Calculated properties

When tetragonal LaCo9Si4 (No. 140) is calculated with DFT-PBEsol, the bulk modulus is 213 GPa.